Simulation summary

RbFe2S3 [Cmcm, orthorhombic] (uniaxial [100] strain of +1.6%, laterally clamped) was studied in DFT-r2SCAN, where its density of states within about 0.4 eV of the Fermi level equals 0.571 states/eV per atom, its spin polarisation near the Fermi level equals 44.71 % and its largest spin moment on one atom equals 2.277 μB.
Within DFT (LDA), VSnS4 [P-3m1, trigonal] is found to have a density of states within about 0.4 eV of the Fermi level of 0.418 states/eV per atom, a spin polarisation near the Fermi level of 72.38 % and a largest spin moment on one atom of 1.317 μB.